## W-Ta compound WTa in Ama2
PET-OMat-S (machine-learned potential) results
volume: 17.5 Å³/atom